Calculated properties

At the transition-state theory on RPBE with PBEsol's prefactor level, a single rhodium adatom at the B-type step edge, with its triangular microfacet, on hafnium (0001) (remark: the same calculation in r2SCAN+rVV10 missed its lab check on barriers; the program warned about an electronic state) shows a per-path rate constant for interlayer hopping down the step at 25 °C of 7.6e-15 s⁻¹, a per-path rate constant for interlayer hopping down the step at 100 °C of 1.6e-09 s⁻¹, a per-path rate constant for interlayer hopping down the step at 250 °C of 0.0020 s⁻¹ and a per-path rate constant for interlayer hopping down the step at 400 °C of 4.7 s⁻¹.
According to transition-state theory on r2SCAN+rVV10 with RPBE's prefactor, an isolated In adatom at the A step of stepped Co(0001) (square microfacet) (remark: this method missed its lab check on barriers) has a per-path rate constant for interlayer hopping down the step at 25 °C of 120000 s⁻¹, a per-path rate constant for interlayer hopping down the step at 100 °C of 2.5e+06 s⁻¹, a per-path rate constant for interlayer hopping down the step at 250 °C of 8.3e+07 s⁻¹ and a per-path rate constant for interlayer hopping down the step at 400 °C of 5.8e+08 s⁻¹.
According to transition-state theory on r2SCAN+rVV10, an isolated Nb adatom at the A step of stepped Al(111) (square microfacet) (remark: this method missed its lab check on barriers; the adatom is metastable, as it's lower once it enters or rearranges the surface; functionals disagree on its spin) has a per-path rate constant for interlayer hopping down the step at 25 °C of 4e-05 s⁻¹, a per-path rate constant for interlayer hopping down the step at 100 °C of 0.12 s⁻¹, a per-path rate constant for interlayer hopping down the step at 250 °C of 1100 s⁻¹ and a per-path rate constant for interlayer hopping down the step at 400 °C of 170000 s⁻¹.
At the transition-state theory on RPBE with PBEsol's prefactor level, an isolated Au adatom at a close-packed step edge of Nb(110) (remark: the same calculation in r2SCAN+rVV10 missed its lab check on barriers; the slab's magnetism may be an artefact) shows a per-path rate constant for interlayer hopping down the step at 25 °C of 7.6e+06 s⁻¹, a per-path rate constant for interlayer hopping down the step at 100 °C of 8e+07 s⁻¹, a per-path rate constant for interlayer hopping down the step at 250 °C of 1.2e+09 s⁻¹ and a per-path rate constant for interlayer hopping down the step at 400 °C of 5.2e+09 s⁻¹.
According to transition-state theory on RPBE with r2SCAN+rVV10's prefactor, a single Pd adatom at a B step (with a triangular microfacet) of Zn(0001) (remark: the same calculation in r2SCAN+rVV10 missed its lab check on barriers; a lower route may have been missed; a lower site may have been missed; the adatom is metastable, as it's lower once it enters or rearranges the surface) has a per-path rate constant for interlayer hopping down the step at 25 °C of 0.63 s⁻¹, a per-path rate constant for interlayer hopping down the step at 100 °C of 200 s⁻¹, a per-path rate constant for interlayer hopping down the step at 250 °C of 140000 s⁻¹ and a per-path rate constant for interlayer hopping down the step at 400 °C of 5.4e+06 s⁻¹.
At the transition-state theory on RPBE with PBEsol's prefactor level, an isolated Sb adatom at the A step of stepped Rh(111) (square microfacet) (remark: the same calculation in r2SCAN+rVV10 missed its lab check on barriers) shows a per-path rate constant for interlayer hopping down the step at 25 °C of 7900 s⁻¹, a per-path rate constant for interlayer hopping down the step at 100 °C of 380000 s⁻¹, a per-path rate constant for interlayer hopping down the step at 250 °C of 3.2e+07 s⁻¹ and a per-path rate constant for interlayer hopping down the step at 400 °C of 3.7e+08 s⁻¹.
At the transition-state theory on RPBE with PBEsol's prefactor level, an isolated Al adatom at a close-packed step edge of Ta(110) (remark: the same calculation in r2SCAN+rVV10 missed its lab check on barriers) shows a per-path rate constant for interlayer hopping down the step at 25 °C of 0.011 s⁻¹, a per-path rate constant for interlayer hopping down the step at 100 °C of 9.7 s⁻¹, a per-path rate constant for interlayer hopping down the step at 250 °C of 22000 s⁻¹ and a per-path rate constant for interlayer hopping down the step at 400 °C of 1.6e+06 s⁻¹.
At the transition-state theory on RPBE with r2SCAN+rVV10's prefactor level, an isolated Ni adatom at a close-packed step edge of Ag(100) (remark: the same calculation in r2SCAN+rVV10 missed its lab check on barriers; the adatom is metastable, as it's lower once it enters or rearranges the surface; functionals disagree on its spin) shows a per-path rate constant for interlayer hopping down the step at 25 °C of 0.027 s⁻¹, a per-path rate constant for interlayer hopping down the step at 100 °C of 19 s⁻¹, a per-path rate constant for interlayer hopping down the step at 250 °C of 35000 s⁻¹ and a per-path rate constant for interlayer hopping down the step at 400 °C of 2.2e+06 s⁻¹.